Simulation summary

crystal	case	method	remark	result
H2S on Ge(100)-(2×1) where every dimer carries one OH on one atom and one H on the other, the OH always on the same side of the row	adsorbed without dissociation, 0.78/nm²	r2SCAN+rVV10	-	shortest donor-H-to-acceptor distance in S-H···O hydrogen bonds from the adsorbate 1.91 angstrom; maximum adsorption-induced S–H bond length change 0.020 angstrom
MoO2Cl2/OH:4H-SiC(0001), with each top-layer Si bonded to a single OH	adsorbed without dissociation, 1.02/nm²	r2SCAN+rVV10	an idealized termination	shortest H···O hydrogen-bond distance (surface O-H donor) 2.04 angstrom; maximum adsorption-induced Mo–O bond length change 0.005 angstrom; maximum adsorption-induced Mo–Cl bond length change -0.004 angstrom
H2O2/wz-ZnO(10-10), hydroxylated (terminal OH: 3.0 nm⁻², bridging OH: 3.0 nm⁻², H2O: 3.0 nm⁻²)	adsorbed without dissociation, 0.75/nm²	r2SCAN+rVV10	-	shortest hydrogen bond (O-H···O), adsorbate H to acceptor 1.59 angstrom; maximum adsorption-induced O–H bond length change 0.049 angstrom; largest O-O bond length change upon adsorption 0.003 angstrom
BuSH adsorbed on TiN(111), with a full layer of O in the places of the next N, and H on one O in three	adsorbed without dissociation, 1.08/nm²	r2SCAN+rVV10	an idealized termination	closest H···S hydrogen-bonding contact, surface O-H as donor 2.12 angstrom; maximum adsorption-induced S–C bond length change 0.012 angstrom
HCOOH on β-Si3N4(0001) (6.0 F/nm², 6.0 NH/nm²)	adsorbed without dissociation, 0.67/nm²	r2SCAN+rVV10	-	shortest donor-H-to-acceptor distance in O-H···F hydrogen bonds from the adsorbate 1.84 angstrom; maximum adsorption-induced C–O bond length change -0.018 angstrom; maximum adsorption-induced O–H bond length change 0.007 angstrom; maximum adsorption-induced C–H bond length change -0.002 angstrom
HfCp2Cl2 adsorbed on Si(100)-(2×1), with one OH and one H on each dimer, and every OH on the same side of the row	coverage 0.85 per nm², intact	r2SCAN+rVV10	-	closest H···Cl hydrogen-bonding contact, surface O-H as donor 2.18 angstrom; maximum adsorption-induced Hf–Cl bond length change 0.064 angstrom; maximum adsorption-induced Hf–C bond length change -0.014 angstrom
pyrrolidine adsorbed on hydroxylated α-Al2O3(0001), with 15.3 bridging OH per nm²	coverage 0.73 per nm², intact	r2SCAN+rVV10	-	closest H···N hydrogen-bonding contact, surface O-H as donor 1.76 angstrom; largest C-C bond length change upon adsorption -0.020 angstrom; maximum adsorption-induced C–H bond length change 0.012 angstrom
SnI4 adsorbed on hydroxylated α-cristobalite SiO2(101) with 4.9 single Si–OH groups per nm²	adsorbed without dissociation, 0.61/nm²	r2SCAN+rVV10	-	closest H···I hydrogen-bonding contact, surface O-H as donor 2.71 angstrom; maximum adsorption-induced I–Sn bond length change 0.028 angstrom